linear response in r2SCAN predicts that NaPtH$_{3}$ (Pm$\bar{3}$m) has an electron-phonon coupling constant λ (r2SCAN) of 0.30.
DFT-PBE predicts that TiW$_{2}$Al$_{8}$ (C2/m) has a net magnetization of 0.00 μB/atom.
DFT-PBEsol gives CaMg$_{2}$Ga$_{2}$ (I4/mmm) an intrinsic resistivity at 300 K of 16.9 uOhm cm.
DFT-r2SCAN predicts that KPtTl (P2$_{1}$/m) (spin-restricted) has a calculated density of 8.07 g/cc and a density of states at the Fermi level of 0.212 per eV per atom.
DFT-r2SCAN gives Li3B2 (R-3m) a logarithmic moment ω$_{log}$ of the Eliashberg spectral function at the r2SCAN level of 41.5 meV, a clean-limit London penetration depth (r2SCAN) of 48 nm, a r2SCAN superconducting coherence length in the clean limit of 563 nm, a Fermi-surface variation of the superconducting energy gap Δ calculated with r2SCAN of 296 % and a twice the first moment of the Eliashberg function α²F(ω) in r2SCAN of 1504 meV².
DFT-r2SCAN predicts that BeZnSn$_{2}$Sb$_{4}$ (I$\bar{4}$2m) has a net magnetization of 0.00 μB/atom.
r2SCAN+rVV10 gives K$_{2}$LiVCl$_{6}$ (Fm$\bar{3}$m) a net magnetization of 0.00 μB/atom.
DFT-HSE06 predicts that CuVO$_{3}$ (Fmmm) has a computed bandgap energy of 2.20 eV.
DFT-HSE06 gives CsAgAu$_{2}$S$_{2}$ (C2/m) a computed E$_{g}$ (direct) of 2.45 eV.
PBEsol, from the optical spectrum gives Na$_{3}$MgPd$_{2}$Hg$_{4}$ (P4/mbm) (wavelength: 633, thickness: 10) an intraband plasma frequency of 4.10 eV.
DD-r2SCANH predicts that NaBF$_{4}$ (I$\bar{4}$2m) has a computed bandgap energy of 15.28 eV.
DFT-r2SCAN gives CuAuH$_{2}$S$_{2}$ (Cmme) an electronic dielectric constant of 5.69.